First-principles data

## CoMg4 (I4/m), neutral Mg self-interstitial (Mg_i), simulation box of 60 atoms
DFT (PBEsol) results
electronic DOS in a window of about ±0.4 eV centered on the Fermi energy: 0.526 states/eV per atom
spin polarisation in the vicinity of the Fermi level: -5.68 %
total spin magnetic moment of the cell: 2.6 μB
largest atomic spin magnetic moment: 1.028 μB

## NiK2O2, (110)-cut slab, thickness ≈ 11 Å, Co substituted for the outermost Ni
N12-SX results
magnetic moment per atom: 0.50 μ_B/atom

## Co3Fe4 (R-3m)
v2-sregTM results
electronic DOS in a window of about ±0.2 eV centered on the Fermi energy: 0.509 states/eV per atom
spin polarisation in the vicinity of the Fermi level: -43.52 %
largest atomic spin magnetic moment: 2.788 μB

## IrSc6Sb2 (10-10) surface (P-62m), slab thickness = 19.8 Å
rMS-RPBEl results
remark: doubtful: it includes the strain energy of another functional's geometry
surface energy per unit area: 0.97 J/m²

## ZnAu3Y3Mg2 (010) surface (Amm2), slab thickness = 19.5 Å
BEEF-vdW results
electronic DOS in a window of about ±0.2 eV centered on the Fermi energy: 0.838 states/eV per atom

## ReCs2FBr5 (100) surface (I4mm), slab thickness = 14.9 Å
HSE06 hybrid DFT results
remark: not the ground state
surface energy per unit area: 0.08 J/m²

## Ba2InO3Br (P4/nmm)
N12-SX results
calculated lowest direct band-gap energy E_dir: 3.913 eV

## Au2Nb (P6/mmm), Al substituting for Nb (Al_Nb), 1 of 9 replaced
r2SCAN meta-GGA results
electronic DOS in a window of about ±0.4 eV centered on the Fermi energy: 0.430 states/eV per atom